Simulation summary

Q: What does r2SCAN meta-GGA give for an In atom (bonded to 5 O; 3.57 Å from the defect) at interstitial H (charge -1; as a hydroxyl; nearest metals In at 2.5 Å, In at 2.6 Å, In at 2.8 Å, In at 2.9 Å and In at 3.0 Å) in amorphous In₂O₃ (remark: not checked against measurements; a learned potential made the glass; it may ionize in a larger cell; metals trap two of the electrons, and in HSE06 such forms are almost never as stable as charge +1; includes a lasting rearrangement of the glass; without the cell's charged background, about 0.2 eV higher per unit of positive charge; with the core hole its sign may differ)?
A: The In 1s binding energy shift in the initial-state approximation, relative to the In mean in the pristine film is 0.25 eV and the initial-state contribution to the In 1s binding energy shift, referenced to the same atom with no defect present is 0.07 eV.

Task: estimate the HSE06 hybrid DFT result for a complex of a Ge-for-Zr substitution and a F-for-O substitution in monoclinic ZrO₂ in P2₁/c (charge 0, spin 1/2, on the O site with 3 Zr at a mean 2.09 Å, about C1 symmetry, nucleus: O with 1 Ge at 1.92 Å and 2 Zr at 2.09 to 2.11 Å, 1.92 Å from the atom with the most spin) (remark: this charge is never the stable one).
Answer: ¹⁷O principal hyperfine coupling constant (smallest in magnitude) -24.0 MHz, principal component of A(¹⁷O) with the second-largest magnitude -24.1 MHz, ¹⁷O principal hyperfine coupling constant (largest in magnitude) -63.2 MHz and core contribution to the ¹⁷O Fermi contact term 10.5 MHz

Q: What does HSE06 hybrid DFT give for near-interface O vacancy in Al₂SiO₅/GaN(0001) (1.5 Å deep in amorphous Al₂SiO₅, from the N-face GaN(0001̄) interface (no. 2), at a site with bonds to 2 Al and 1 Si) (remark: one site in one model; a metastable level; this method missed its lab check)?
A: The Et − Ev (+1/0), GaN is 2.07 eV, the depth of the (+1/0) level below the GaN conduction band minimum is 1.14 eV, the (+1/0) charge transition level above the VBM of amorphous Al₂SiO₅ is 3.00 eV and the EC − Et (+1/0, a-Al₂SiO₅) is 2.72 eV.

Q: What does HSE06 hybrid DFT give for Cu on Zn's site next to a vacancy of O in wurtzite ZnO in P63mc (charge 0, spin 1/2, about Cs symmetry, nucleus: Zn with 4 O at 1.96 to 2.00 Å, 3.19 Å from the atom with the most spin) (remark: this charge is never the stable one; the isotropic part lacks core polarization)?
A: The smallest-magnitude principal value of the ⁶⁷Zn hyperfine tensor is -0.78 MHz, the intermediate-magnitude principal value of the ⁶⁷Zn hyperfine tensor is -1.31 MHz and the principal component of A(⁶⁷Zn) with the largest absolute value is -2.17 MHz.

Task: estimate the RPBE on r²SCAN+rVV10 geometries result for an MFM capacitor at 0 V (ferroelectric: Pca21 Hf₀.₅Zr₀.₅O₂ (001), both electrodes: Si-terminated CoSi₂ (001)) (8 cation planes thick, ordered alloy, fluorite-type CoSi2 strained to fit the film, abrupt single-domain model, polarization counted from cubic fluorite, with 1/2 F added for each outermost cation at its top interface, polarized away from the top interface) (remark: not checked against measurements; the electrode is strained by up to 5.1%; an electrode reconstructed).
Answer: out-of-plane electric field in the film (negative when opposite to the polarization) 0.2 MV/cm

Task: estimate the DD-PBE0 on HSE06 geometries result for a complex of a W-for-Hf substitution and a Mg-for-Hf substitution in hafnium zirconium oxide HfZrO₄ in Pc (polar orthorhombic phase, Hf and Zr in alternate (001) planes, charge -2, spin 1, about C1 symmetry, nucleus: Zr with 7 O at 2.07 to 2.31 Å, 3.4 Å from the atom with the most spin) (remark: hardly checked against measurements for such a metal; the isotropic part lacks core polarization).
Answer: ⁹¹Zr dipolar hyperfine term T (A∥ = a_iso + 2T) -0.51 MHz

Task: estimate the HSE06-D3(BJ)//r²SCAN+rVV10 result for the etch step COF2(g) → COF (near the surface, with no covalent bond to it) + F (on 3 Mo) (COF2 breaking its C-F bond) on monolayer MoS2, with one top S in 16 missing (1.40 nm² cell) (remark: not checked against measurements; its electronic state is in doubt).
Answer: E(TS) − E(adsorbed reactants) 2.07 eV, barrier height relative to the separated reactants 1.80 eV, reverse barrier 0.50 eV and overall activation energy (maximum energy increase from any state to any subsequent state) 2.07 eV

Task: estimate the DFT (PBEsol) result for the band of the antisymmetric Mo-O stretch of O bonded to La and Mo (2 modes per cell) at the reacting site after the step MoO2Cl2 → MoO2Cl* + Cl* on bare (0001) surface of hexagonal La₂O₃ (simulation cell of 1.2 nm²) (remark: the product may have lower forms).
Answer: avg. bond length (stretching bonds) 1.770 Å